Computed values

hexagonal Zn3Ni2IrZr3 in P-62m
functional: DFT (PBEsol)
compression modulus: 154 GPa